| Crystal | Case | Method | Remark | Interatomic distance between bonded N and H atoms [Å] | Interatomic distance between bonded N and C atoms [Å] | Interatomic distance between bonded N and Si atoms [Å] | H-bond distance between its own H and the accepting N atom [Å] | z coordinate relative to the highest non-hydrogen atom of the slab without adsorbate [Å] |
|---|---|---|---|---|---|---|---|---|
| (0001)-oriented β-Si3N4 with surface concentrations of 6.0 × 10¹⁴ NH2/cm² and 6.0 × 10¹⁴ NH/cm² | N atom (in C4H13N2Si; bonded to H, C and Si; donating an H bond to N) of the adsorbed product of the step N-SiH2(NHtBu)* + NH2 → N-SiH(NH2)(NHtBu)* + H (earlier: SiH2(NHtBu)2 binds at N-H and loses NHtBu as tBuNH2), adsorption density 0.67 nm⁻² | r²SCAN+rVV10 | the product may have lower forms | 1.02 | 1.47 | 1.72 | 2.19 | 1.9 |